orthorhombic Ge₂Sn₂SSe₃ (No. 25) / GGA-PBEsol / lowest optical phonon at the zone centre (negative if imaginary) -64.43 cm⁻¹
cubic CaZnAg₄ (No. 216) / MACE-MPA-0 (machine-learned potential) / lowest optical phonon at the zone centre (negative if imaginary) 24.40 cm⁻¹